Calculated properties

Crystal, Method, "ΔBE(Si 2p, left atom) [eV]", Si 2p core-level shift of the right atom [eV]
"+1% strained, functionalized Si surface made up of H-Si-Si-NH₂ dimers", "Quantum ESPRESSO (PBE, equivalent core)", 0.20, 0.66